First-principles data

formula	case	functional	remark	Fermi contact term a_iso for ⁶⁷Zn [MHz]	smallest-magnitude ⁶⁷Zn A-tensor principal component [MHz]	⁶⁷Zn hyperfine coupling Ayy (intermediate-magnitude principal value) [MHz]	largest-magnitude ⁶⁷Zn A-tensor principal component [MHz]
a-InGaZnO₄	Zn atom (neighbours O at 1.92, 1.94 and 1.99 Å; nearest metal Ga at 2.90 Å; 4.47 Å from the defect) with the most spin in its sphere at an O vacancy holding one H (charge 0; as H on metal; the missing O was bonded to 3 In and 1 Ga; nearest metals Ga at 1.7 Å, In at 2.0 Å, In at 2.3 Å, In at 2.5 Å and Ga at 3.4 Å)	r2SCAN	not checked against measurements; a learned potential made the glass; the isotropic part lacks core polarization; this form is never the stable one in HSE06	344	334	335	364